Calculated properties

Task: estimate the DFT (PBE) result for Al2O6ScY (#121) (remark: doubtful: it includes the strain energy of another functional's geometry).
Answer: enthalpy of formation -3.15 eV per atom